Simulation summary

an ordered Mg₀.₅Cd₀.₅S₀.₅Se₀.₅(100) slab in Pmn2₁, #31 (4.2 Å film) was studied in hybrid DFT (HSE06), where its calculated lowest direct band-gap energy E_dir equals 3.778 eV. A sheet of Pb2Bi2S5 in P-3m1 (2 layers) was studied in HSE12, where its calculated lowest direct band-gap energy E_dir equals 1.483 eV. Within evGW0@r2SCAN, a freestanding sheet of AlAsSiS in P3m1, #156 (1 layer) is found to have a calculated lowest direct band-gap energy E_dir of 4.114 eV. an Al₂BAs₃(100) slab in Imm2, #44 (11.2 Å film) was studied in HISS+SOC, where its calculated lowest direct band-gap energy E_dir equals 1.926 eV.